* tetragonal TaAu<sub>3</sub> (No. 123): DFT-LDA average DOS within approximately ±0.2 eV of the Fermi level 0.511 states/eV per atom, avg. Fermi velocity v<sub>F</sub> 6.911 10⁵ m/s
* SrCu2Sn (R-3m): MACE-MPA-0 (machine-learned potential) minimum optical phonon frequency ω<sub>min</sub> at the Γ point (imaginary modes negative) 50.65 cm^-1
* RbZn2BO3Cl2 (R32), at 1.5 GPa: r²SCAN minimum optical phonon frequency ω<sub>min</sub> at the Γ point (imaginary modes negative) 32.37 cm^-1, average ε<sub>∞</sub> 2.451, long-wavelength index of refraction (isotropic average) 1.565, refractive index difference n<sub>e</sub> − n<sub>o</sub> -0.010
* TaZr2S6 (P-3m1): r2SCAN+D3(BJ) atomic volume 21.5 A^3/atom
* Ag8Ga (I4/mmm): r2SCAN+rVV10 formation energy 0.00 eV/atom
* rhombohedral Sr<sub>2</sub>SbCl (No. 166): BEEF-vdW Θ<sub>D</sub> (elastic) 173.8 K
* TiBiTe2 (P-6m2): r²SCAN (remark: without LO-TO splitting) highest optical phonon frequency at Γ 295 cm^-1
* In4P2AsSb (P3m1), -3% biaxial strain in the (0001) plane: r²SCAN E<sub>strained</sub> − E<sub>unstrained</sub> 20.57 meV/atom, average in-plane normal stress (+ tensile, − compressive) -3.992 GPa